Simulation summary

| formula | system | theory | remark | log10 of the uptake rate on H-terminated Si over that on SiO2 (150 °C) | log10 of the uptake rate on H-terminated Si over that on SiO2 (250 °C) | log10 of the uptake rate on H-terminated Si over that on SiO2 (350 °C) |
|---|---|---|---|---|---|---|
| H-Si(100) (2×1, singly terminated dimer atoms) relative to a-SiO$_{2}$ at a surface OH coverage of 4.1 nm⁻² | initial uptake of bis(cyclopentadienyl)ruthenium with no inhibitor, precursor pressure of 10 Pa | transition-state theory on HSE06-D3(BJ)//r²SCAN+rVV10 (no better than guessing on published processes) | r2SCAN+rVV10 missed its lab check on sticking probabilities; first steps on ideal surfaces, not a film's selectivity; one patch of a glass that a learned potential made; the slab has a lower form; this approach missed its lab check on selectivity | -1.2 | -1.0 | -1.2 |